Computed values

We ran r²SCAN+rVV10 on the band of the skeletal bend at CH bonded to two C and Hf (mixed with the bend of CH bonded to two C and Hf; skeletal bend at Hf bonded to five C, N and two O; 2 modes per cell) at the reacting site after the step O-H* + O-Hf(C5H5)(NMe2)2* → (O)2Hf(C5H5)(NMe2)* + HNMe2 (earlier: HfCp(NMe2)3 binds at O-H and loses NMe2 as HNMe2) on amorphous SiO2 with 4.1 OH/nm² (computational cell 1.5 nm² in area) (remark: not checked against measurements; one small patch, and a learned potential made the glass; the product may have lower forms) and found that its I_IR per cell (E ⊥ surface) is 0.2 km/mol. We ran B2GP-PLYP-D3(BJ)//ωB97X-D3(BJ) on the gas-phase dissociative electron attachment e⁻ + IrCp(SMe2) → Ir(SMe2) + Cp⁻ (remark: not checked against measurements; a ground state's spin is unsure) and found that its thermodynamic threshold energy at 0 K is 1.91 eV. When an In atom (neighbours O at 2.08, 2.13, 2.14, 2.16 and 2.62 Å; nearest metal Zn at 3.02 Å; 2.49 Å from the defect) at interstitial H (charge +1; as a hydroxyl; nearest metals Zn at 2.3 Å, Zn at 2.4 Å, Zn at 2.4 Å, In at 2.5 Å and Zn at 2.6 Å) in amorphous In-Ga-Zn-O (In:Ga:Zn = 1:1:4) is calculated with HSE06 ΔSCF on r²SCAN geometries (remark: not checked against measurements; a learned potential made the glass; includes a lasting rearrangement of the glass; without the cell's charged background, about 0.2 eV higher per unit of positive charge), the In 3d BE shift vs. mean In BE of the defect-free film is 0.76 eV. We ran optB88-vdW//r²SCAN+rVV10 on the reaction Ru(tmm)(CO)3 → Ru(tmm)(CO)2* + CO* (Ru(tmm)(CO)3 = tricarbonyl(trimethylenemethane)ruthenium) at a full inhibitor layer of isopropanol (bound by iPrOH → C3H7O* + ½ H2; 3.8 per nm²) on clean Ru(0001) (1.57 nm² of surface per supercell) (remark: not checked against measurements; from a constrained structure, not a true saddle; the inhibitors move aside, over an unknown barrier; the top may be a constrained point on the way into the layer) and found that its TS energy relative to separated reactants is 0.87 eV and its ΔE_TS = E_TS(with inhibitor) − E_TS(without inhibitor), best site on each surface is 4.02 eV. When the recoil ejection of O from the surface of bare α-Al2O3(0001) (kick 25° from the outward normal at a random open azimuth to the O atom, which has 3 O-Al bonds to the surface and lies 0.14 Å below the highest atom, 1.37 nm² cell at 0 K, one trajectory after a recoil of 14.09 eV) is calculated with r²SCAN molecular dynamics, the force on O at 4.92 fs (positive back toward the surface) is 3.05 eV/Å, the force on O at 9.47 fs (positive back toward the surface) is 4.35 eV/Å, the force on O at 14.58 fs (positive back toward the surface) is 4.66 eV/Å, the force on O at 20.47 fs (positive back toward the surface) is 2.87 eV/Å, the force on O at 28.18 fs (positive back toward the surface) is 2.01 eV/Å and the force on O at 35.47 fs (positive back toward the surface) is 1.82 eV/Å. We ran PBE0-D3(BJ)//ωB97X-D3(BJ) on the gas-phase dissociative ionization e⁻ + Ir(iPr-amd)(CO) → Ir(iPr-amd)⁺ + CO + 2 e⁻ (iPr-amd: N,N'-diisopropylacetamidinato) (remark: not checked against measurements) and found that its thermodynamic threshold energy at 0 K is 9.12 eV. When the gas-phase dissociative ionization e⁻ + GaCl3(SMe2) → GaCl3 + Me2S⁺ + 2 e⁻ is calculated with r²SCAN-D4//ωB97X-D3(BJ) (remark: not checked against measurements), the thermodynamic threshold energy at 0 K is 9.59 eV. We ran r2SCAN on nitrogen substituting for oxygen in amorphous InGaZnO4 generated with a cooling rate of 3 K/ps (at an O site with original In–O bond lengths of 2.06, 2.09 and 2.10 Å) (remark: a learned potential made the glass; not checked against measurements, and a related check on crystals missed; a single hole may be bound too weakly; one site in one model) and found that its U_eff is 0.98 eV. We ran HSE06 on Cd replacing Hf in monoclinic hafnium oxide and found that its most positive stable charge is 2 e and its lowest charge state that is stable is -2 e. We ran HSE06 on B_i migration in anatase titanium dioxide [No. 141] (path: the lowest for long-range travel, charge +3) (remark: not checked against measurements) and found that its migration barrier is 1.07 eV, its pressure derivative of the migration barrier, dE_m/dP is 2.4 Å^3, its strain derivative of the migration barrier for biaxial strain in the (001) plane (tensile positive) is -59 meV/%, its min. dE_m/dε over orientations (uniaxial stress ∥ [100], tensile ε > 0) is -26 meV/% and its max. dE_m/dε over orientations (uniaxial stress ∥ [100], tensile ε > 0) is -21 meV/%. When Ar in an interstitial position in zirconium silicate [No. 141] (atoms exchanged with reservoirs of the pure elements) is calculated with HSE06 (remark: a lower state may be missing; the guest may have taken a host atom's site; not checked against measurements), the defect formation energy ΔH_D,q (q = +2, E_F = E_V) is 4.24 eV. When (111)-oriented polar orthorhombic Hf0.5Zr0.5O2 (space group Pca2_1) between short-circuited (0001)-oriented ruthenium electrodes (8 cation planes thick, ordered alloy, hcp Ru strained to fit the film, abrupt single-domain model, polarization counted from cubic fluorite, planes counted from the interface that the polarization points away from) is calculated with r²SCAN+rVV10 (remark: not checked against measurements), the average atoms-in-molecules (AIM) charge per cation in cation layer 1 is 2.57 e, the average atoms-in-molecules (AIM) charge per cation in cation layer 2 is 2.67 e, the average atoms-in-molecules (AIM) charge per cation in cation layer 3 is 2.67 e, the average atoms-in-molecules (AIM) charge per cation in cation layer 4 is 2.67 e, the average atoms-in-molecules (AIM) charge per cation in cation layer 5 is 2.67 e and the average atoms-in-molecules (AIM) charge per cation in cation layer 6 is 2.67 e. When gaseous IrOBr⁻ (doublet, anion of: bromooxoiridium) is calculated with ωB97X-D3(BJ) (remark: a ground state's spin is unsure), the iridium–oxygen distance is 1.708 angstrom, the iridium–bromine distance is 2.400 angstrom and the Br–Ir–O interatomic angle is 153 °. When single Ni atom on S-deficient freestanding monolayer 1T-HfS2, one S atom removed from the top surface is calculated with HSE06+rVV10 on r²SCAN+rVV10 geometries (remark: not checked against measurements), the penetration barrier from above, relative to the landing site is 1.68 eV and the bottom-to-top penetration barrier (E_b) from the as-landed adsorbed state is 1.61 eV. When the (111) generalized stacking fault at the midpoint of the 1/6[11-2] shear in an fcc Cu0.5Pd0.5 random solid solution (segregation-free) is calculated with r2SCAN (remark: rough), the expansion normal to the fault plane is 0.06 angstrom. We ran LDA on wurtzite GaN containing 20.8 at.% boron relative to total cations (stress-free, Ga38B10N48 SQS supercell, one configuration) (remark: not checked against measurements) and found that its lattice parameter a is 3.019 angstrom and its unit-cell dimension along the c axis is 4.968 angstrom. When gaseous SiH2(C2H4)⁺ (doublet, cation of: (ethylene)dihydridosilicon) is calculated with ωB97X-D3(BJ), the Si–H interatomic distance (central atom to ligand) is 1.464 angstrom, the Si–C interatomic distance (central atom to ligand) is 1.991 angstrom, the C2H4-Si-H angle is 118 degrees and the bond angle ∠(H–Si–H) is 123 °. When the aqueous conversion of [In(C6H5O)(H2O)5]²⁺ (octahedral, singlet, ligand bound by 1 phenolic O) to [In(C6H5O)(H2O)6]²⁺ (pentagonal bipyramidal, singlet, ligand bound by 1 phenolic O) (balanced by liquid water; ligand, in any protonation state: phenolate) is calculated with ωB97M-V/SMD//B3LYP-D4 with no outer waters (remark: not checked against measurements), the ΔG°(25 °C) is 18.0 kJ mol⁻¹. We ran ωB97M-V//r²SCAN+rVV10 on the reaction Ga(CH3)2* + F* + CH4(g) → Ga(CH3)3* + HF(g) at a top Ga atom (originally bonded to 5 F) on (01-12) GaF3 at the fivefold site (periodic surface cell, 2.01 nm² in area) (remark: not checked against measurements; a state may be metastable) and found that its energy of reaction for ligand uptake is 1.99 eV. When rock salt Ga0.75Sc0.25N with compensating vacancies on 2.08% of the cation sites and compensating vacancies on 2.08% of the N sites (stress-free, Ga35Sc12N47 SQS supercell, one configuration) is calculated with HSE06 on r²SCAN+rVV10 geometries (remark: not checked against measurements), the valence-band maximum relative to that of the wurtzite phase, aligned at the anions is -0.08 eV and the conduction band minimum relative to that of the wurtzite phase, anion-aligned is 0.12 eV. When an inhibitor layer of acetic acid (bound by AcOH + OH* → C2H3O2* + H2O) on OH-terminated a-MoO3 (4.1 OH/nm²) as a model for molybdenum native oxide (1.46 nm² of surface per supercell) is calculated with rev-vdW-DF2//r²SCAN+rVV10 (remark: r2SCAN+rVV10 missed its lab check on layers' densities and losses; one patch of a glass that a learned potential made; the full layer is unfavourable at 200 °C and 100 Pa), the areal density at saturation (limit: no sites left, or further molecules bound more than 0.6 eV less strongly than the first) is 3.4 molecules per nm². We ran rev-vdW-DF2 on H2 on H-precovered Mo(110) (10.7 H/nm²) (slab area 1.12 × 10⁻¹⁴ cm² per cell) (remark: this method missed its lab check on clean surfaces; it may split as it lands) and found that its surface binding energy of the adsorbate, E_b (negative if bound) is -0.17 eV and its adsorption energy penalty vs. the clean surface (positive = weaker binding) is 0.23 eV. When Al on Si's site next to N on Si's site in diamond cubic Si [Fd-3m] (charge -1, spin 1/2, about Cs symmetry) is calculated with PBEsol on HSE06 geometries, the total spin population on the Al atoms is 0.02 electrons, the total spin population on the N atoms is 0.07 electrons and the total spin population on the Si atoms is 0.91 electrons. When gaseous Cu(NEtMe) (name: (ethylmethylamido)copper) is calculated with ωB97X-D3(BJ), the vibrational zero-point energy is 2.980 eV. When the Ti-S pair (Ti on Cu's site and S on Cu's site) in Cu [Fm-3m] (108-site supercell, 4.54 Å apart, on lattice sites 4.37 Å apart, sharing 2 host neighbours) is calculated with r2SCAN (remark: this method missed its lab check on indium's pairs in Cu and Ag), the binding energy (positive for attraction) is 0.036 eV. We ran r2SCAN on a Ga vacancy with added H near the interface of amorphous SiO2 on amorphous InGaZnO4 (model 2) (2.4 Å into the amorphous InGaZnO4 from interface 1) (remark: one site in one model; this method missed its lab check) and found that its O–H bond length in charge state +2 is 0.987 angstrom, its harmonic O-H stretch wavenumber, charge state +2 is 3349 cm⁻¹, its anharmonic O-H stretch LVM frequency, charge state +2 is 3059 cm⁻¹, its O-D stretch frequency in the harmonic approximation, charge state +2 is 2438 cm⁻¹ and its anharmonic O-D stretching frequency, charge state +2 is 2286 cm⁻¹. We ran HSE06+rVV10 on r²SCAN+rVV10 geometries on single Bi atom on free-standing monolayer 1H-WS2 with a V_WS3 vacancy complex (one W and three neighbouring S, cut from the upper face) (adsorbed state reached from the upper face, periodic substrate layer of 77 atoms) and found that its highest occupied level relative to vacuum on the atom side is -5.58 eV and its LUMO energy relative to the vacuum level on the atom's side is -4.84 eV. We ran ωB97M-V//ωB97X-D3(BJ) on the gas-phase dissociative ionization e⁻ + Co(EtCp)2 → Co(EtCp)⁺ + EtCp + 2 e⁻ (remark: not checked against measurements) and found that its thermodynamic threshold energy at 0 K is 10.15 eV. When an O atom (bonded to 1 Ga and 3 Zn; 3.19 Å from the defect) at interstitial H (charge -1; as H on metal; nearest metals Zn at 1.7 Å, In at 2.1 Å, Zn at 2.3 Å, Ga at 2.6 Å and In at 3.2 Å) in amorphous In-Ga-Zn-O (In:Ga:Zn = 1:1:2) is calculated with r2SCAN (remark: not checked against measurements; a learned potential made the glass; usually not the lowest form at this charge; without the cell's charged background, about 0.2 eV higher per unit of positive charge; with the core hole its sign may differ), the initial-state chemical shift of the O 1s binding energy from its mean in the defect-free film is -0.16 eV and the O 1s binding energy shift in the initial-state approximation, relative to the same atom without the defect is -0.07 eV. When Re replacing Zr in monoclinic zirconia [No. 14] (total magnetic moment 2 μB for q = +1 and 3 μB for q = 0) is calculated with HISS (remark: a lower electronic state was found; such barriers missed their lab check, and real ones can be far lower), the classical barrier for electron capture at charge state +1 (configuration-coordinate diagram) is 0.20 eV and the Marcus barrier for electron capture in charge state +1 is 0.20 eV. When the aqueous oxidation of the Ge-H bond of GeH(GeH3)2-H (a cluster model of germanium) by H2O2 with HF (one-step oxidation mechanism, with 3 additional explicit waters, etchant as a preformed complex at 1 M) is calculated with PBE0-D3(BJ)/SMD//B3LYP-D4 (remark: this method missed its lab check; the change with temperature is unreliable; B3LYP-D4 and ωB97M-V disagree, so the saddle may be misplaced; ωB97M-V's barriers for Ge and SiGe are far above those from measured etch rates), the log₁₀(k_TST/s⁻¹) per bond (80 °C, [preassociated etchant] = 1 M) is -5.5. When the solution-phase reaction SiF(OSiH3)3 + NH3 → SiF(NH2)(OSiH3)2 + SiH3(OH) (solvent: water) (in pure water, 1 M undissociated molecules, continuum solvation only) is calculated with ωB97M-V/SMD//B3LYP-D4 (remark: checked against only a few measurements), the free-energy change ΔG from reactants to products at 25 °C is 43.3 kJ mol⁻¹ and the change in electronic energy on reaction is 49.3 kJ mol⁻¹.